DFT results

Within TASK, an oxygen vacancy (V_O) in the vicinity of the β-Ga2O3(-201)/amorphous Al2O3 interface (a-Al2O3 side, 5.0 Å from interface 1, site with 3 Al nearest neighbors) (remark: one site in one model; one charge is only metastable; a lower structure may be missing; the same calculation in HSE06 missed its lab check) is found to have a (+2/+1) CTL referenced to the VBM of β-Ga2O3 of 4.81 eV and a (+2/0) CTL referenced to the VBM of β-Ga2O3 of 4.26 eV.
interstitial H near the amorphous SiO2/β-Ga2O3(-201) interface (5.2 Å into the β-Ga2O3 from interface 2, bonded to 1 O at charge +1, bonded to 2 Ga at charge -1) was studied in HISS (remark: one site in one model; the same calculation in HSE06 missed its lab check), where its (+1/-1) CTL referenced to the VBM of β-Ga2O3 equals 4.64 eV.